First-principles data

1. Ca2Rh3Pt (R-3m): MS2 density of states within about 0.2 eV of the Fermi level 0.717 states/eV per atom
2. TaRhCoPt (Pmmm), +1% uniaxial strain along [001]: r²SCAN density of states within about 0.2 eV of the Fermi level 0.300 states/eV per atom, mean Fermi velocity 3.757 10⁵ m/s, spin polarisation near the Fermi level -66.27 %, largest spin moment on one atom 1.235 μB, energy relative to the unstrained cell 1.279 meV/atom, uniaxial stress, positive in tension 2.889 GPa
3. Sr3PtAl2InSn2 (Amm2): LAK density of states within about 0.2 eV of the Fermi level 0.391 states/eV per atom
4. Mg2Sc2Pt3 (R-3m), -1.5% biaxial strain in the (0001) plane: r²SCAN density of states within about 0.2 eV of the Fermi level 0.509 states/eV per atom, energy relative to the unstrained cell 5.297 meV/atom, mean in-plane stress, positive in tension -3.071 GPa